gaseous BH3(thf)⁺ (doublet, cation of: trihydrido(tetrahydrofuran)boron) was studied in ωB97X-D3(BJ), where its shortest B-H distance (center to ligand) equals 1.183 Å, its longest B-H distance (center to ligand) equals 1.278 Å, its B-O distance equals 1.438 Å, its smallest H-B-H angle equals 63 degrees, its largest H-B-H angle equals 121 degrees and its smallest H-B-O angle equals 112 degrees. Within ωB97X-D3(BJ), gaseous BH3(AsH3)⁻ (doublet, in loosely held pieces, anion of: (arsine)trihydridoboron) is found to have a shortest B-H distance of 1.231 Å and a B-As distance of 3.398 Å. gaseous BH(AsH3)⁺ (doublet, rearranged, cation of: (arsine)hydridoboron) was studied in ωB97X-D3(BJ), where its shortest B-H distance equals 1.178 Å and its B-As distance equals 2.063 Å.